DFT results

Formula	Symmetry	System	Functional	Remark	Result
Co$_8$Pt$_3$	C2/m	-	r2SCAN	-	magnetization M 1.49 μ_B/atom
Ga$_4$NP$_3$ (11-20)	P3m1	9.2 Å thin film	PET-OMat-S (machine-learned potential)	-	surface energy per unit area 0.37 J/m^2
magnesium boronitride (Mg$_3$BN$_3$)	P6$_3$/m	neutral native boron interstitial (B$_{\mathrm{i}}$), periodic cell with 28 atoms	rMS-RPBEl	doubtful	calculated maximum gap around the Fermi energy 0.914 eV
TeSe$_2$	-	polonium replacing tellurium (PoTe) in a sheet, 1 in every 12 substituted	r2SCAN	doubtful	calculated maximum gap around the Fermi energy 1.693 eV; calculated energy separation between the highest filled and lowest empty states 1.693 eV
ZrReSe$_4$	C2/m	two-dimensional crystal, layer count 1	r2SCAN	doubtful: it includes the strain energy of another functional's geometry	ΔE$_f$ -0.82 eV atom⁻¹
Ti$_2$WMoC$_3$	P1	hafnium replacing titanium (HfTi) (site 2 of 2), 1 in every 8 substituted	PBEsol	-	substitution energy 0.29 eV
Cu$_2$CdGeTe$_4$	I-42m	titanium replacing copper (TiCu), 1 in every 8 substituted	PBEsol+DMFT	-	largest screened d-shell local moment in the paramagnetic phase 1.865 μ_B; max. d-shell μ$_{inst}$ 2.217 μ_B
HfSnO4	P-421m	Ga substituting for Sn, 1 in 4	MS-PBEl	-	highest spin magnetic moment among all atomic sites 0.118 μ_B